Calculated properties

When Rh(C₂H₄)(acac)* on Rh(211) (acac: acetylacetonate) is calculated with optB88-vdW//rev-vdW-DF2 (remark: the same calculation in rev-vdW-DF2 missed its lab check), the formation energy (against Rh(s), CH4(g), H2O(g) and H2(g)) is 4.92 eV. When interstitial oxygen in low-density amorphous InGaZnO₄ (5.24 g/cm³) (site hosting a peroxide (O₂²⁻) unit at defect charge 0, one O lying 2.14 and 2.15 Å from two In, the other 2.04 Å from Zn and 2.28 Å from In, electron chemical potential at the CBM, ½O₂ reference state) is calculated with HSE06 (relaxed in HSE06) (remark: a learned potential made the glass; not checked against measurements, and a related check on crystals missed; one site in one model; includes a lasting rearrangement of the glass), the formation energy (charge -2) is -1.53 eV. We ran rev-vdW-DF2 on N(CH₃)₂ surface species on a TaSi₂(101̄2) slab with silicon termination (remark: this method missed its lab check) and found that its formation energy (against CH4(g), NH3(g) and H2(g)) is 0.60 eV. We ran HISS on F on O's site in amorphous In-Ga-Zn oxide (In:Ga:Zn = 3:1:1) (at an O site originally bonded to In at 2.12 Å, In at 2.24 Å, In at 2.34 Å, In at 2.37 Å, Fermi level at the conduction band minimum, against ½F2 and ½O2) (remark: a learned potential made the glass; not checked against measurements; one site in one model; the ion has left its site, so it's more like an interstitial near a neutral vacancy) and found that its formation energy (charge -1) is 0.70 eV. When Ir(C2H4)2Cp adsorbed on Ir(211) is calculated with optB88-vdW//rev-vdW-DF2 (remark: the same calculation in rev-vdW-DF2 missed its lab check; some starts fell apart, so it may be short-lived), the formation energy (against Ir(C2H4)2Cp(g)) is -3.51 eV and the formation energy (against Ir(s), CH4(g) and H2(g)) is 7.24 eV. We ran optB88-vdW//rev-vdW-DF2 on Al(N(CH3)2)3Br adsorbed on Al-terminated Al3Ta(110) (remark: the same calculation in rev-vdW-DF2 missed its lab check) and found that its formation energy (against Al(s), HBr(g), CH4(g), NH3(g) and H2(g)) is 0.20 eV. We ran r2SCAN+rVV10//rev-vdW-DF2 on Mo(NH3)F adsorbed on Mo/N-terminated β-Mo2N(001) (remark: the same calculation in rev-vdW-DF2 missed its lab check) and found that its formation energy (against Mo(s), HF(g), NH3(g) and H2(g)) is -1.22 eV. We ran HSE06 on Cl_i in a-In-Ga-Zn-O (In:Ga:Zn = 4:2:3) (site-averaged, EF at the CBM, relative to ½Cl₂) (remark: a learned potential made the glass; not checked against measurements) and found that its formation energy (charge -1) is -0.67 eV. We ran optB88-vdW//rev-vdW-DF2 on CH₃N(CH₂)CH₃(ads) on Co(0001) (remark: the same calculation in rev-vdW-DF2 missed its lab check) and found that its formation energy (against CH4(g), NH3(g) and H2(g)) is 2.05 eV. We ran HISS on an interstitial O2 molecule in amorphous In-Ga-Zn oxide (In:Ga:Zn = 10:1:1) (at a site beside a void where it rests at charge 0 as a triplet O2 molecule, with O bonded to In at 2.64 Å, and O bonded to no metal, Fermi level at the conduction band minimum, against O2 gas) (remark: a learned potential made the glass; not checked against measurements, and a related check on crystals missed; without dispersion; one site in one model; includes a lasting rearrangement of the glass) and found that its formation energy (charge -2) is -0.75 eV. We ran r2SCAN+rVV10//rev-vdW-DF2 on atomic Si adsorbed on Al/Ir-terminated IrAl(110) (remark: the same calculation in rev-vdW-DF2 missed its lab check) and found that its formation energy (against SiH4(g) and H2(g)) is -0.92 eV. We ran r²SCAN on hydrogen interstitial (H_i) in amorphous In-Zn oxide with In:Zn = 5:1 (site-averaged, EF at the CBM, relative to ½H₂) (remark: a learned potential made the glass; not checked against measurements; some of its traps are shallow in r2SCAN, and may ionise in a larger cell) and found that its formation energy (charge -1) is 1.17 eV. When the Cl_O defect in a-In-Ga-O (In/Ga = 1/1) (for EF at the conduction band minimum and ½Cl₂ and ½O₂ reservoirs, at the oxygen site formerly bound to gallium at 1.84 and 1.86 Å and indium at 2.08 Å) is calculated with HISS (remark: a learned potential made the glass; not checked against measurements; one site in one model; includes a lasting rearrangement of the glass), the formation energy (charge +1) is 2.14 eV. We ran optB88-vdW//rev-vdW-DF2 on Al(CH3CH(CH2)CH3)(Me-amd) adsorbed on Al/Sc-terminated Al3Sc(111) (Me-amd: N,N'-dimethylacetamidinate) (remark: the same calculation in rev-vdW-DF2 missed its lab check) and found that its formation energy (against Al(s), CH4(g), NH3(g) and H2(g)) is 4.12 eV. When Mo(cyclo[CCHCHCHCH])Cp adsorbed on Si-terminated Mo5Si3(110) is calculated with RPBE//rev-vdW-DF2 (remark: the same calculation in rev-vdW-DF2 missed its lab check), the formation energy (against Mo(s), CH4(g) and H2(g)) is 12.39 eV. We ran r²SCAN on the N_O defect in a-In-Ga-O (In/Ga = 2/1) (O site with Ga–O = 1.90 Å and In–O = 2.03, 2.18 Å before defect formation, EF = E_CBM, chemical potentials from ½N₂ and ½O₂) (remark: a learned potential made the glass; not checked against measurements, and a related check on crystals missed; a single hole may be bound too weakly; one site in one model) and found that its formation energy (charge 0) is 4.66 eV.